DFT results

At the r2SCAN meta-GGA level, Be in an interstitial position in diamond cubic silicon [Fd-3m, no. 227] (ground-state configuration in each charge state) shows a diagonal component of the isotropic elastic dipole tensor, P11 = P22 = P33 (charge state +2, EF at VBM, positive for lattice expansion) of 2.4 eV.